Q: What does rVV10 give for Cd substituting for Zn (site 1 of 2) in Sn3ZnO4 (Amm2) (1 in 4)?
A: The substitution energy is 0.4 eV.

Task: estimate the PBEsol result for a niobium-for-copper substitution (Nb_Cu) in delafossite YCuO2 (No. 166) (doped with 14.3% niobium).
Answer: net spin moment of the cell 2 μB

Q: What does MACE-MPA-0 (machine-learned potential) give for Cu4Rh2TiAl5 (No. 139)?
A: The shear modulus (Hill average) is 65.14 GPa, the Young's modulus (Hill average) is 169.9 GPa, the highest zone-centre vibration of the computed cell is 313.0 cm⁻¹, the Poisson's ratio (Hill average) is 0.304, the longitudinal speed of sound in a polycrystal is 5.912 km/s and the transverse speed of sound in a polycrystal is 3.135 km/s.

Task: estimate the HSE06 result for Rb2KAs (No. 63).
Answer: theoretical band gap 0.5 eV

Task: estimate the PBEsol result for Ti3Rh6Fe2Co (No. 12).
Answer: volume 13 Å³/atom

Task: estimate the BEEF-vdW result for Cr8Co (No. 12).
Answer: net magnetic moment 0.3 μB/atom

Q: What does r2SCAN+rVV10 give for a nanosheet of V3Te2 (No. 139) (2 layers thick)?
A: The work function is 4.0 eV.

Q: What does r2SCAN+rVV10 give for neutral hydrogen at an interstitial site (H_i) in LaNiO6At (No. 149) (cell size N_atoms = 27)?
A: The net spin moment of the cell is 1 μB and the largest spin moment on one atom is 0.617 μB.

Q: What does HSE06 give for Ca5Pd2 (No. 15)?
A: The density of states within about 0.4 eV of the Fermi level is 0.486 states/eV per atom.

Q: What does LDA give for an antimony-for-iron substitution (Sb_Fe) in L12-ordered Fe3Pt (1 out of 24) (remark: doubtful: it includes the strain energy of another functional's geometry)?
A: The substitution energy is 0.0 eV.

Task: estimate the PBEsol result for a neutral vacant gallium site (Va_Ga) (site 1 of 4) in Ga4Al4N7As (No. 8) (supercell size: 32 atoms, reference: pure elements) (remark: doubtful: a missing or small moment may come from starting with too little spin, or none).
Answer: formation energy 0.2 eV

Task: estimate the PBEsol result for the Mg3WRh4 (1 0 0) surface (No. 139) (t_film = 8.7 Å).
Answer: density of states within about 0.2 eV of the Fermi level 0.502 states/eV per atom